Q: What does optB88-vdW//rev-vdW-DF2 give for CH3OH(a) → CH2OH(a) + H(a) on the Mo(110) surface with a preadsorbed chlorine density of 8.9 atoms/nm² (supercell area of 1.12 nm²) (remark: the same calculation in rev-vdW-DF2 missed its lab check on clean surfaces' barriers; the layer rearranges into a higher form than its reference, and a lower one may exist)?
A: The reaction barrier measured from the adsorbed reactant is 1.65 eV, the E_TS − E(separately adsorbed products) is 0.53 eV and the E_TS − E(gas-phase reactant) is 1.40 eV.

Q: What does DFT-PBEsol give for In diffusion along the Σ3 (111)[1-10] symmetric tilt grain boundary in fcc Cu (remark: the same calculation in r2SCAN missed its lab check)?
A: The Q = E_f + E_m along [1-10] (E_f = 0 if no defect must form) is 1.77 eV, the Q = E_f + E_m along [11-2] (E_f = 0 if no defect must form) is 1.77 eV, the change in diffusion activation energy from bulk to boundary (direction of lowest activation energy) is -0.02 eV and the ΔQ + E_seg for the direction of lowest activation energy, with ΔQ = Q_gb − Q_bulk is -0.02 eV.